Calculated properties

Q: What does PBEsol give for ordered Hf0.2Zr0.8 (Immm)?
A: The density of states within about 0.2 eV of the Fermi level is 0.909 states/eV per atom.

Task: estimate the HSE06 result for Ta3PtN (Pmmm) (on the lattice of V3PtN).
Answer: density of states within about 0.2 eV of the Fermi level 0.421 states/eV per atom